First-principles data

formula & symmetry & case & method & remark & result \\
\hline
β-N4Si3 & #176 & point defect Ge_{Si} & r²SCAN & - & d_min(Ge–N), q = -2 1.95 Å; magnitude of the Ge displacement from its lattice site for defect charge -2 1.63 Å \\
monoclinic Al3N4Y & #8 & point defect Ge_{Y}, alloy with an ordered atomic arrangement & DD-RSH-CAM & - & d_min(Ge–N), q = +1 1.84 Å; magnitude of the Ge displacement from its lattice site for defect charge +1 0.04 Å \\
monoclinic Al7InN8 & #8 & point defect Ge_{Al}, chemically ordered alloy, 4b site, 4 N neighbors, mean bond length 1.89 Å & r²SCAN & this charge state isn't settled & d_min(Ge–N), q = 0 1.95 Å; magnitude of the Ge displacement from its lattice site for defect charge 0 0.20 Å \\
wurtzite AlN & P63mc & Ge on Al's site & HSE & - & d_min(Ge–N), q = +1 1.86 Å; magnitude of the Ge displacement from its lattice site for defect charge +1 0.01 Å; d_min(Ge–N), q = -1 2.00 Å; magnitude of the Ge displacement from its lattice site for defect charge -1 0.04 Å \\